First-principles data

Q: What does r2SCAN+rVV10 give for single Mo atom on suspended pristine single-layer 1H-WSe2, 4% biaxial tension applied (in its most strongly bound position)?
A: The out-of-plane distance from the center plane of the sheet is 0.00 Å, the electrons lost by Mo according to Bader charge analysis is 0.87 e, the site-projected moment of Mo (Hirshfeld scheme) is 0.00 Bohr magnetons, the total spin magnetic moment is 0 Bohr magnetons, the shortest molybdenum–selenium distance is 2.54 Å and the shortest molybdenum–tungsten distance is 2.59 Å.

Q: What does r2SCAN+rVV10 give for one Ti atom adsorbed on free-standing monolayer graphene with a pentagon-heptagon grain boundary of tilt angle 21.8° (in its adsorbed configuration) (remark: this method missed its lab check)?
A: The out-of-plane distance from the center plane of the sheet is 1.50 Å.

Q: What does r2SCAN+rVV10 give for one Ti atom on free-standing monolayer 1H-MoS2 with two S vacancies, one in each face and as close as they can be (at the transition state for passing through)?
A: The out-of-plane distance from the center plane of the sheet is 0.47 Å, the electrons lost by Ti according to Bader charge analysis is 0.87 e, the site-projected moment of Ti (Hirshfeld scheme) is 0.00 Bohr magnetons, the total spin magnetic moment is 0 Bohr magnetons, the shortest titanium–molybdenum distance is 2.15 Å and the shortest titanium–sulfur distance is 2.50 Å.

Task: estimate the r2SCAN+rVV10 result for one Ne atom on free-standing monolayer h-BN with a four-atom hole (one N and its three neighbours) whose 6 rim atoms are replaced by O (in the physisorbed state).
Answer: vertical distance from the central plane of the sheet 1.72 Å, off-center distance from the middle of the defect, parallel to the surface 0.02 Å, atoms-in-molecules (Bader) charge of the neon atom -0.01 e, nearest-neighbor distance from guest Ne to sheet O 3.07 Å, largest shift in position of a sheet atom 0.01 Å and net magnetic moment 0.00 Bohr magnetons

Q: What does r2SCAN+rVV10 give for one Ni atom on suspended single-layer 1T-TiS2 with a closest-spaced pair of V_S, one per face (in its adsorbed configuration) (remark: this method missed its lab check)?
A: The out-of-plane distance from the center plane of the sheet is 1.88 Å.

Task: estimate the r2SCAN+rVV10 result for one Sb atom on a perfect hexagonal SiO2 bilayer sheet without a substrate (at the highest point of the minimum-energy path through the sheet) (remark: the top is a crossing of two electronic states).
Answer: out-of-plane distance from the center plane of the sheet 1.59 Å, electrons lost by Sb according to Bader charge analysis 0.14 e, site-projected moment of Sb (Hirshfeld scheme) 0.58 Bohr magnetons, total spin magnetic moment 3 Bohr magnetons, shortest antimony–oxygen distance 2.66 Å and shortest antimony–silicon distance 3.08 Å

Q: What does r2SCAN+rVV10 give for one Ti atom on free-standing monolayer h-BN with a single B vacancy whose 3 rim atoms are replaced by O (at the highest point of the minimum-energy path through the sheet)?
A: The out-of-plane distance from the center plane of the sheet is 1.47 Å, the electrons lost by Ti according to Bader charge analysis is 0.86 e, the site-projected moment of Ti (Hirshfeld scheme) is 2.56 Bohr magnetons, the total spin magnetic moment is 2 Bohr magnetons, the shortest titanium–oxygen distance is 1.93 Å and the E_def(sheet) is 4.59 eV.

Task: estimate the r2SCAN+rVV10 result for one Al atom on free-standing graphene with a trivacancy (at the transition state for passing through).
Answer: out-of-plane distance from the center plane of the sheet 0.01 Å, electrons lost by Al according to Bader charge analysis 2.35 e, site-projected moment of Al (Hirshfeld scheme) 0.04 Bohr magnetons, total spin magnetic moment 1 Bohr magnetons, shortest aluminum–carbon distance 1.85 Å and E_def(sheet) 1.69 eV

Q: What does r2SCAN+rVV10 give for single Rh atom on defective monolayer h-BN (free-standing, 4-atom vacancy: one B and its three first neighbours) (in its adsorbed configuration) (remark: this method missed its lab check)?
A: The out-of-plane distance from the center plane of the sheet is 0.00 Å.

Q: What does r2SCAN+rVV10 give for one Li atom on free-standing pristine monolayer h-BN, at 6% biaxial tension (where it lands) (remark: this method missed its lab check)?
A: The out-of-plane distance from the center plane of the sheet is 2.41 Å.

Q: What does r2SCAN+rVV10 give for Rh single atom on pristine GaS monolayer, free-standing (in its adsorbed configuration) (remark: this method missed its lab check)?
A: The out-of-plane distance from the center plane of the sheet is 3.14 Å.

Q: What does r2SCAN+rVV10 give for one tin atom on a suspended hexagonal BN single layer containing a double vacancy (at the highest point of the minimum-energy path through the sheet)?
A: The out-of-plane distance from the center plane of the sheet is 0.00 Å, the electrons lost by Sn according to Bader charge analysis is 1.29 e, the site-projected moment of Sn (Hirshfeld scheme) is 0.00 Bohr magnetons, the total spin magnetic moment is 0 Bohr magnetons, the shortest tin–nitrogen distance is 2.00 Å and the shortest tin–boron distance is 2.16 Å.

Task: estimate the r2SCAN+rVV10 result for one Cl atom on free-standing monolayer h-BN with a divacancy (in the landing configuration) (remark: bonds of the sheet break open).
Answer: vertical distance from the central plane of the sheet 1.20 Å, atoms-in-molecules (Bader) charge of the chlorine atom -0.69 e, magnetic moment in the PAW sphere of Cl 0.00 μB, nearest-neighbor distance from guest Cl to sheet B 1.87 Å, largest shift in position of a sheet atom 0.72 Å and net magnetic moment 1 Bohr magnetons

Q: What does r2SCAN+rVV10 give for one Mn atom on free-standing pristine monolayer 1T-HfS2 (where it lands) (remark: this method missed its lab check)?
A: The out-of-plane distance from the center plane of the sheet is 2.25 Å.

Q: What does r2SCAN+rVV10 give for one Hf atom on a free-standing trigonal-prismatic (1H) WSe2 monolayer lacking one Se atom in the upper face and the Se atom directly beneath it (in its adsorbed configuration) (remark: this method missed its lab check)?
A: The out-of-plane distance from the center plane of the sheet is 1.98 Å.

Task: estimate the r2SCAN+rVV10 result for one Ca atom on free-standing monolayer h-BN with a four-atom hole (one B and its three neighbours) (where it lands) (remark: this method missed its lab check).
Answer: out-of-plane distance from the center plane of the sheet 1.06 Å